{"compound": "BaLuCuS3", "space_group": "#63", "method": "HSE", "HSE06 bulk modulus [GPa]": 58, "elastic shear modulus μ at the HSE06 level [GPa]": 32, "E (HSE06) [GPa]": 82}
{"compound": "Na5TbMo4O16", "space_group": "I41/a", "system": "(101) surface", "method": "r²SCAN", "surface energy σ [J/m²]": 0.5}
{"compound": "Y5Ge3", "space_group": "#193", "method": "r²SCAN+rVV10", "shear modulus [GPa]": 57, "Young's modulus [GPa]": 137}
{"compound": "Co3Si2(10-11) slab", "space_group": "#164", "system": "no spin", "method": "r²SCAN", "surface energy σ [J/m²]": 2.4}
{"compound": "Ag16Ga8Al7SbTe32", "space_group": "#82", "method": "GGA-PBEsol", "mass per unit volume [g/cm³]": 5.73, "formation energy ΔEcp relative to the most competing phases [meV per atom]": 18}
{"compound": "Sc2CoAgSn2", "space_group": "#11", "method": "r²SCAN+rVV10", "shear modulus [GPa]": 36, "Young's modulus [GPa]": 96}
{"compound": "TlSbCl4", "space_group": "#14", "method": "r²SCAN+rVV10", "net spin moment [μB per atom]": 0.0}
{"compound": "ZrWO5", "space_group": "#15", "method": "G₀W₀@r²SCAN", "calculated difference between the direct and fundamental G0W0 band gaps without excitonic effects [eV]": 0.03}